First-principles data

Crystal  System  Theory  Remark  Result
I-substituted In2O3 (Ia-3, 1.04% of O atoms replaced, dopant density 4.8×10²⁰ cm⁻³)  periodic array of neutral dopants, at the undoped r2SCAN lattice, no spin-orbit coupling  TASK on r2SCAN geometries  not checked against measurements  computed centroid of the second-lowest in-gap impurity band, measured from the valence band maximum 0.53 eV; computed onset of the second-lowest impurity band in the band gap above the VBM 0.52 eV; computed top of the second-lowest impurity band in the gap above the valence band edge 0.54 eV; occupancy of the second-lowest band of impurity states in the forbidden gap 100 %; I site projection of the second-lowest in-gap defect band 22 %; I-neighbor fraction of the second-lowest IB in the gap 3 %
heavily lead-doped 3C-SiC (F-43m, doping concentration 3.0×10²¹ cm⁻³, 6.25% C-site substitution)  periodic array of neutral dopants, at the undoped r2SCAN lattice, no spin-orbit coupling  TASK on r2SCAN geometries  not checked against measurements; the doped cell is a semimetal; the valence band edge is ill-defined  computed centroid of the second-lowest in-gap impurity band, measured from the valence band maximum 1.07 eV; computed onset of the second-lowest impurity band in the band gap above the VBM 0.71 eV; computed top of the second-lowest impurity band in the gap above the valence band edge 1.50 eV; occupancy of the second-lowest band of impurity states in the forbidden gap 99 %; Pb site projection of the second-lowest in-gap defect band 32 %; Pb-neighbor fraction of the second-lowest IB in the gap 20 %
MgZnO2 (Pmc21) with Ge replacing 6.25% of the Mg atoms, i.e. 1.3×10²¹ Ge atoms per cm³  ordered alloy, periodic array of neutral dopants, at the undoped r2SCAN lattice, no spin-orbit coupling  LAK on r2SCAN geometries  not checked against measurements; the valence band edge is ill-defined  computed centroid of the second-lowest in-gap impurity band, measured from the valence band maximum 1.50 eV; computed onset of the second-lowest impurity band in the band gap above the VBM 1.34 eV; computed top of the second-lowest impurity band in the gap above the valence band edge 1.54 eV; occupancy of the second-lowest band of impurity states in the forbidden gap 100 %; Ge site projection of the second-lowest in-gap defect band 30 %; Ge-neighbor fraction of the second-lowest IB in the gap 53 %
diamond (Fd-3m) with In on 3.12% of the C sites (5.5×10²¹ cm⁻³)  periodic array of neutral dopants, at the undoped r2SCAN lattice, no spin-orbit coupling  HSE06 on r2SCAN geometries  not checked against measurements; its carriers are neither clearly free nor bound; the valence band edge is ill-defined  computed centroid of the second-lowest in-gap impurity band, measured from the valence band maximum 0.69 eV; computed onset of the second-lowest impurity band in the band gap above the VBM 0.38 eV; computed top of the second-lowest impurity band in the gap above the valence band edge 1.66 eV; occupancy of the second-lowest band of impurity states in the forbidden gap 96 %; In site projection of the second-lowest in-gap defect band 27 %; In-neighbor fraction of the second-lowest IB in the gap 37 %